Task: estimate the GGA-PBEsol result for GeSi7 in P-4m2.
Answer: bulk modulus B0 91 GPa